| formula | symmetry | theory | remark | elastic Debye temperature [K] |
|---|---|---|---|---|
| MgTiAg$_4$ | Cmmm | DFT-HSE06 | - | 266.0 |
| K$_2$CaGe$_2$S$_4$ | C2/m | DFT-PBEsol | - | 252.9 |
| GeSiO$_4$ | Cmmm | DFT-r2SCAN | - | 943.3 |
| ordered In₀.₂₅Ga₀.₂₅Al₀.₅Sb | No. 8 | MACE-MPA-0 (machine-learned potential) | - | 229.8 |
| Al$_3$N$_2$P | P3m1 | DFT-HSE06 | - | 735.3 |
| In$_2$PbCl$_6$ | R3 | DFT-PBEsol | - | 106.5 |
| Ga$_3$PAsSb | Imm2 | PET-OMat-S (machine-learned potential) | - | 303.8 |
| FrNa$_2$I$_2$Br | Cm | DFT-PBEsol | - | 124.9 |
| CdZn$_4$S$_2$Se$_3$ | R3m | DFT-PBEsol | - | 272.0 |
| TiTaNi$_2$Al$_4$ | Pmm2 | DFT-HSE06 | - | 376.2 |
| SrCaIr$_2$Fe$_2$Si$_4$ | C222 | DFT-PBEsol | - | 419.9 |
| Al$_4$AsSb$_3$ | P3m1 | DFT-PBEsol | - | 294.1 |
| Zr$_2$AlSiGe | Imm2 | DFT-PBEsol | - | 465.5 |
| RbPbIrH$_6$ | P3m1 | DFT-PBEsol | - | 170.2 |
| Rb$_2$TlNO$_4$ | Imm2 | DFT-PBEsol | - | 214.4 |
| CaMg3Se4 | Cm | MACE-MPA-0 (machine-learned potential) | - | 212.4 |
| GaAl$_2$B$_2$Sb$_5$ | Imm2 | PET-OMAD-S (machine-learned potential) | - | 294.4 |
| CaYSe2 | R-3m | DFT-PBEsol | - | 331.5 |
| Nb2GaP | R-3m | DFT-PBEsol | - | 390.0 |
| LaHfBiO6 | P312 | DFT-PBEsol | - | 339.1 |
| In$_5$Al$_2$As$_5$P$_2$ | R3m | DFT-PBEsol | - | 282.6 |
| MnW$_3$B$_8$ | Fmmm | MACE-MPA-0 (machine-learned potential) | not the ground state | 590.0 |
| CaMgSi | Pnma | DFT-r2SCAN | - | 512.1 |
| Ca4PtPd | C2/m | DFT-r2SCAN | - | 145.4 |